Simulation summary

The reaction Ru(EtCp)2 → C14H17Ru* + H* (by C-H scission, on the surface's metal atoms; Ru(EtCp)2 = bis(ethylcyclopentadienyl)ruthenium) at a full inhibitor layer of (dimethylamino)trimethylsilane (bound by SiMe3(NMe2) → SiC3H9* + C2H6N*; 1.1 per nm²) on Ru(0001) with a (2×2) overlayer of 0.25 ML O in hcp hollow sites (cell footprint 1.76 nm², gas pressure set to 10 Pa) was studied in transition-state theory on rev-vdW-DF2//r²SCAN+rVV10 (remark: not checked against measurements; the inhibitors move aside, over an unknown barrier; with estimated vibrations), where its Arrhenius activation energy at 250 °C, relative to the adsorbed state equals 1.08 eV, its log10 of the first-order rate constant for reaction of the adsorbed species, in s⁻¹, at 250 °C equals 3.7, its log10 of the back-reaction rate constant in s⁻¹ at 250 °C equals 5.6 and its log10 of the reaction probability per surface collision at 250 °C equals -7.7.
Within rev-vdW-DF2//r²SCAN+rVV10, the reaction [C6H5S]* + MoCl5 → Cl* + [C6H5S]MoCl4* at a full inhibitor layer of benzenethiol (bound by PhSH → C6H5S* + ½ H2; 2.8 per nm²) on pristine TiN(100) (1.78 nm² surface unit cell) (remark: not checked against measurements) is found to have a ΔEr for non-interacting reactants going to non-interacting products of 0.20 eV.